First-principles data

Within r²SCAN, ScSn2 in contact with c-BN (001) is found to have an areal energy density of the interface of 3.12 J m-2.
V3Sn in contact with O-terminated diamond (110) was studied in r²SCAN, where its areal energy density of the interface equals -3.61 J m-2.